First-principles data

SnFrAs (P6<sub>3</sub>mc)
functional: DFT (PBEsol)
bulk modulus: 27 GPa

In<sub>3</sub>BN<sub>4</sub> (P6<sub>3</sub>mc)
functional: PET-OMAD-S (machine-learned potential)
bulk modulus: 165 GPa

NpLi<sub>2</sub>Na<sub>2</sub>O<sub>5</sub> (Cm)
functional: MACE-MPA-0 (machine-learned potential)
bulk modulus: 60 GPa

Ni<sub>10</sub>Pd<sub>4</sub>CoFe (C2/m)
functional: SevenNet-0 (machine-learned potential)
bulk modulus: 186 GPa

Al<sub>2</sub>Ni<sub>3</sub> (Fdd2)
functional: EAM (force field)
bulk modulus: 170 GPa

Sc8Ag4LiMg2Cu (Imm2)
functional: PET-OMat-S (machine-learned potential)
bulk modulus: 64 GPa

ZrSc3Co8Al4 (Pm-3m)
functional: DFT (PBEsol)
bulk modulus: 160 GPa

Ga<sub>2</sub>Co<sub>3</sub>Fe<sub>3</sub> (Pmmm)
functional: DFT (PBEsol)
bulk modulus: 196 GPa